First-principles data

Q: What does r2SCAN-D4/SMD//B3LYP-D4 with no outer waters give for the conversion of aqueous [Ni(H2O)6]²⁺ to [Ni(C2F3O2)(H2O)5]⁺ by uptake of C2F3O2⁻ and loss of H2O (ligand, in any protonation state: trifluoroacetate) (remark: the same calculation in ωB97M-V/SMD missed its lab check; the method's mean absolute error on like measurements is 8.8 log units)?
A: The log K for binding at 25 °C is 4.2.

Task: estimate the LC-ωPBE-D3(BJ)/SMD//B3LYP-D4 with no outer waters result for [In(H2O)6]3+ + C10H8N2 = [In(C10H8N2)(H2O)4]3+ + 2 H2O (aqueous) (ligand, in any protonation state: 2,2′-bipyridine) (remark: the same calculation in ωB97M-V/SMD missed its lab check; the method's mean absolute error on like measurements is 8.8 log units).
Answer: log K for binding at 25 °C 14.4

Task: estimate the ωB97M-V/SMD//B3LYP-D4 with 12 explicit outer waters result for Cl⁻ coordination to aqueous [Pt(H2O)4]²⁺ forming [PtCl(H2O)3]⁺ and releasing H2O (remark: this method missed its lab check; the method's mean absolute error on like measurements is 1.8 log units).
Answer: log K for binding at 25 °C 5.7 and standard Gibbs energy of reaction (Δ_rG°) at 25 °C -32.5 kJ mol⁻¹

Q: What does PBE0-D3(BJ)/SMD//B3LYP-D4 with 12 explicit outer waters give for the reaction of [Zn(H2O)6]²⁺ with C3H3N2⁻ in water to give [Zn(C3H4N2)(OH)(H2O)3]⁺ and 2 H2O (ligand, in any protonation state: imidazole) (remark: the same calculation in ωB97M-V/SMD missed its lab check; the method's mean absolute error on like measurements is 2.2 log units)?
A: The log K for binding at 25 °C is 13.6.